a Cd4ZnSTe4(11-20) slab in R3m (4.4 Å thick film) was studied in HSE06, where its calculated Eg^dir equals 2.847 eV.
Within vdW-DF-cx, a (001) film of Y3Cu2Zn4 (about 8 Å thick (on the ordered crystal's own axes), with Sc for the outermost Y) is found to have a DOS within ~0.2 eV of EF of 0.900 states/eV per atom.